Q: What does DFT-PBEsol give for the Sb_Sn defect in Zr6AuSn (space group Pm-3, No. 200) (1 in 4)?
A: The substitution energy is -0.20 eV.

Task: estimate the r2SCAN+rVV10 result for the Cl_O defect (site 1 of 3) in SnGa2O4 (space group Ama2, No. 40) (1 in 24) (remark: doubtful: it includes the strain energy of another functional's geometry).
Answer: substitution energy 3.66 eV